α-Al2O3 (space group R-3c), N on O's site next to a vacancy of Al, charge -3, spin 1/2, about C1 symmetry, nucleus: Al with 1 N at 1.82 Å and 5 O at 1.89 to 2.01 Å, 1.82 Å from the atom with the most spin
functional: HSE
²⁷Al quadrupolar coupling constant: -10.6 MHz
quadrupolar asymmetry parameter η_Q: 0.41
spin-up minus spin-down electron count in the atom's Voronoi cell: 0.005 electrons
net s-electron spin within the atom's projector augmented-wave sphere: -0.004 electrons
l = 1 component of the spin population in the atom's PAW sphere: -0.004 electrons
d-projected spin magnetization within the atom's PAW sphere: 0.004 electrons

Ti at the Rh(111)/α-Al₂O₃(0001) coincidence interface with Al-terminated α-Al₂O₃, most stable interstitial site, one solute atom per 0.75 nm², matched at 3:1 surface cells, rotated by 30°, Al2O3 strained by -2.2% and -2.2%
functional: r²SCAN
remark: not checked against measurements; an idealized interface, with no sites tried inside the Al2O3; the cell's two interfaces act on each other across the thin layer; the host has moments that may be an artifact
impurity segregation energy with respect to the substitutional position in bulk Rh (negative = attractive): 0.89 eV

hydroxylated monoclinic HfO2(-111), with 2.3 terminal OH and 2.3 bridging OH per nm², O atom (bonded to C and Si, and to Hf of the surface; one of 2 alike) of intact adsorbed Si(OEt)4, coverage 0.76 per nm²
functional: r2SCAN+rVV10
d(O–C): 1.44 Å
d(O–Si): 1.79 Å
O(adsorbate)-Hf(surface) bond distance: 2.21 Å
vertical distance above the highest heavy atom of the adsorbate-free surface: 0.4 Å

substitutional fluorine impurity (F_O) in an amorphous oxide of In and Ga in the atomic ratio 2:1, mean over sites, Fermi level at the conduction band minimum, against ½F2 and ½O2
functional: HISS
remark: a learned potential made the glass; not checked against measurements; some of its traps are shallow in r2SCAN, and may ionise in a larger cell
energy required to form the defect in charge state -1: 0.94 eV

ring opening of adsorbed cyclo[BBB] to adsorbed BBB on Ru(0001)
functional: harmonic transition-state theory on rev-vdW-DF2
remark: this method missed its lab check on barriers
base-10 logarithm of the forward reaction rate constant in s⁻¹ at 200 °C: 11.8
base-10 logarithm of the forward reaction rate constant in s⁻¹ at 300 °C: 12.0
base-10 logarithm of the forward reaction rate constant in s⁻¹ at 400 °C: 12.2
lg(k_rev/s⁻¹) at 300 °C: 4.5

a-InGaZnO (In:Ga:Zn = 1:1:2), O atom (bonded to 2 In and 2 Zn; 3.77 Å from the defect) at interstitial H (charge -1; as a hydroxyl; nearest metals Zn at 2.3 Å, Zn at 2.4 Å, In at 2.5 Å, Zn at 2.8 Å and Zn at 3.1 Å)
functional: r²SCAN
remark: not checked against measurements; a learned potential made the glass; metals trap two of the electrons, and in HSE06 such forms are almost never as stable as charge +1; without the cell's charged background, about 0.2 eV higher per unit of positive charge; with the core hole its sign may differ
initial-state O 1s core-level binding energy shift relative to the O average in the defect-free film: 0.13 eV
initial-state oxygen 1s core-electron binding energy minus that of the same atom without the defect: -0.06 eV

amorphous InGaZnO4 (cooled at 270 K/ps), O atom (neighbours Ga at 1.80 Å (which has 3 O), Zn at 1.89 Å (4 O), In at 2.05 Å (6 O); 2.61 Å from the defect) at an O vacancy (charge +1; the missing O was bonded to 2 In and 1 Ga; nearest metals Ga at 1.8 Å, In at 2.0 Å, In at 2.5 Å, Ga at 3.5 Å and In at 3.5 Å)
functional: r²SCAN
remark: a learned potential made the glass; this form is never the stable one in HSE06
s-channel spin population in the atom's projector augmented-wave sphere: 0.007 electrons
p contribution to the atom's net spin in its projector augmented-wave (PAW) sphere: 0.065 electrons

the gas-phase reaction Ti(NMe2)3(OSiMe3) → Ti(NMe2)3 + OSiMe3
functional: PBE0-D3(BJ)
reactant Ti-O distance to the leaving group: 1.826 Å
total Mayer-Wiberg bond order to the leaving ligand: 0.84
k_rel (relaxed force constant) of the bond undergoing dissociation: 327 N/m
QTAIM charge of the leaving ligand in the reactant: -0.66 e
vertical electronic dissociation energy (unrelaxed fragments): 551 kJ mol⁻¹